Simulation summary

LDA run on MgPSe3 in R-3, sheet, 3 layers finished: IP = 6.14 eV
r2SCAN run on orthorhombic VZnO3 in #62, (100) facet, 10.2 Å film finished: IP = 4.73 eV